Computed values

According to r2SCAN+rVV10, CdAlSbTe (R3m) has a distance to the next valence band of 0.00 eV. According to r2SCAN+rVV10, CsMgP (P4/nmm) has a distance to the next valence band of 0.00 eV. According to r2SCAN meta-GGA, RbDy(CO3)2 (C2/c) has a distance to the next valence band of 0.22 eV. According to r2SCAN meta-GGA, AcAl(PO4)2 (C2/m) has a distance to the next valence band of 0.04 eV. At the r2SCAN+rVV10 level, MoOCl4 (P-1) shows a distance to the next valence band of 0.00 eV. According to r2SCAN+rVV10, Cs2TlRhBr6 (Fm-3m) has a distance to the next valence band of 0.00 eV. At the r2SCAN+rVV10 level, Na2HgSnSe4 (I-4) shows a distance to the next valence band of 0.31 eV. According to r2SCAN meta-GGA, Na9LaSi4S12 (C2) has a distance to the next valence band of 0.17 eV. According to r2SCAN+rVV10, Li3YBr6 (C2/c) has a distance to the next valence band of 0.00 eV. According to r2SCAN+rVV10, GaSb (R-3m) has a distance to the next valence band of 0.00 eV. According to r2SCAN+rVV10, CsPbHoBr6 (P312) has a distance to the next valence band of 0.55 eV. According to r2SCAN+rVV10, Cs3Sn2Br4Cl3 (Immm) has a distance to the next valence band of 0.42 eV. At the r2SCAN+rVV10 level, C32H26N2O4 (P-1) shows a distance to the next valence band of 1.04 eV. According to r2SCAN meta-GGA, YPd2F11 (I4/mcm) has a distance to the next valence band of 0.09 eV. According to r2SCAN meta-GGA, Ba2CdSi2O7 (P-421m) has a distance to the next valence band of 0.04 eV. At the r2SCAN meta-GGA level, InNb(PO4)2 (C2/m) shows a distance to the next valence band of 0.99 eV. At the r2SCAN+rVV10 level, Au(NO2)(NO3)4 (P2_1/c) shows a distance to the next valence band of 0.00 eV. According to r2SCAN meta-GGA, Ba3Al2O5Cl2 (I2_13) has a distance to the next valence band of 0.00 eV. According to r2SCAN+rVV10, K3InSb2 (Ibam) has a distance to the next valence band of 0.00 eV. According to r2SCAN meta-GGA, TlSc3(BO3)4 (R32) has a distance to the next valence band of 0.14 eV. According to r2SCAN meta-GGA, MoO3 (Pna2_1) has a distance to the next valence band of 0.00 eV. At the r2SCAN meta-GGA level, high-pressure Ama2 LiBH4 shows a distance to the next valence band of 0.08 eV. According to r2SCAN meta-GGA, HgCo2S4 (Fd-3m) has a distance to the next valence band of 0.00 eV. According to r2SCAN+rVV10, RbHoSnBr6 (P312) has a distance to the next valence band of 1.09 eV.